{"formula": "cubic Cu", "sg": "Fm-3m", "case": "Cu_{i}⁰, 27-atom host supercell, chemical potentials taken from the elemental phases", "xc": "EAM (force field)", "defect formation energy [eV]": 4.40}
{"formula": "CsCl-type LiPb", "case": "Vac_{Pb}⁰, supercell size: 32 atoms, chemical potential limit: Pb-rich", "xc": "DFT-PBE", "remark": "doubtful", "defect formation energy [eV]": 0.72}